- parallel bilayer of GaSe-type AlS on HfS2 in AbC CaaC stacking, site order bottom to top, uppercase = anion, coherently strained layers: HSE06-D3(BJ) on r2SCAN+rVV10 geometries (remark: not checked against measurements) electrostatic potential step (vacuum above minus below) 70.3 mV
- bilayer of PtSSe (Se-Pt-S from the bottom) on H-MoTe2 in AbA CbA stacking, site order bottom to top, uppercase = anion, coherently strained layers: optB86b-vdW (remark: not checked against measurements) electrostatic potential step (vacuum above minus below) -882.4 mV, interlayer shear mode of rigid layers 12.8 cm-1, interlayer breathing mode of rigid layers 21.8 cm-1
- bilayer of GaSe-type GaInTe2 (Te-Ga-In-Te from the bottom) in AbbA CaaC stacking, site order: bottom to top, uppercase = anion: rev-vdW-DF2 (remark: not checked against measurements) electrostatic potential step (vacuum above minus below) -132.4 mV, interlayer shear mode of rigid layers 12.0 cm-1, interlayer breathing mode of rigid layers 20.6 cm-1
- bilayer of GaSe-type GaInS2 (S-Ga-In-S from the bottom) on SnS2 in AbC CaaC stacking, site order bottom to top, uppercase = anion, coherently strained layers: HSE06-D3(BJ) on r2SCAN+rVV10 geometries (remark: not checked against measurements) electrostatic potential step (vacuum above minus below) -444.1 mV